DFT results

Calculations on randomly distributed substitutional P on Ta sites in Ta (Im3̄m, no. 229) (3.0 defects per 100 lattice sites) with DFT-PBEsol yield a shortest distance from P to the nearest P of 3.43 Å, a shortest distance from P to the nearest Ta of 2.48 Å and a shortest distance from Ta to the nearest Ta of 2.68 Å.
With DFT-PBEsol, we obtain for randomly placed P atoms on Ru sites in Ru (P63/mmc) (3.1 per 100 lattice sites) a shortest distance from P to the nearest P of 2.98 Å, a shortest distance from P to the nearest Ru of 2.44 Å and a shortest distance from Ru to the nearest Ru of 2.58 Å.
With DFT-PBEsol, we obtain for randomly distributed substitutional P on Si sites in CoSi₂ (Fm3̄m, no. 225) (defect-to-lattice-site ratio 2.9:100, corresponding to 4% of the silicon positions) a shortest distance from P to the nearest P of 2.78 Å, a shortest distance from P to the nearest Co of 2.21 Å, a shortest distance from P to the nearest Si of 2.62 Å, a shortest distance from Co to the nearest Co of 3.48 Å, a shortest distance from Co to the nearest Si of 2.27 Å and a shortest distance from Si to the nearest Si of 2.59 Å.
Calculations on amorphous W65P35 (melt-quenched) with DFT-PBEsol (remark: a learned potential made the glass) yield a shortest distance from P to the nearest P of 2.27 Å, a shortest distance from P to the nearest W of 2.28 Å and a shortest distance from W to the nearest W of 2.53 Å.
Calculations on amorphous Mo65P35 (melt-quenched) with DFT-PBEsol (remark: a learned potential made the glass) yield a shortest distance from P to the nearest P of 2.22 Å, a shortest distance from P to the nearest Mo of 2.26 Å and a shortest distance from Mo to the nearest Mo of 2.46 Å.